Computed values

- Mg$_2$In$_4$Se$_3$S$_5$ (space group Cm): HSE computed band gap 2.15 eV
- MgRh2Se4 (space group Fd-3m): r2SCAN+rVV10 shear elastic modulus 31 GPa, Young's modulus E 82 GPa
- MgSnN$_2$ (space group Cmmm), wavelength: 470, thickness: 500, diameter: 20, bias: 1.2, gap: HSE06, bands: semilocal: AMSET (on r2SCAN's bands) photodiode electron mobility μ$_n$ 1453.4 cm²/(V s), μ$_p$ in the photodiode 81.9 cm²/(V s)
- RbMgAsO$_4$ (space group P2$_1$/m): HSE mean atomic volume 18.4 Å³/atom
- Ge$_3$Te$_4$S$_2$(010) surface (space group Fdd2): r²SCAN surface energy σ 0.21 J/m²
- BaVO$_3$ (space group P6$_3$/mmc): GGA-PBEsol mean atomic volume 12.6 Å³/atom
- TlOs$_2$O$_2$Br$_4$ (space group Cmmm), spin-orbit: if heavy: the Boltzmann equation for a metal (r2SCAN, scaled by Ziman's formula, with PBEsol's spin-orbit correction) phonon-limited resistivity at 77 K from the Ziman formula (r2SCAN, including any spin-orbit correction) 3.23 μΩ·cm
- La2Cu2O5 (space group Pbam): r2SCAN+U mean atomic volume 12.6 Å³/atom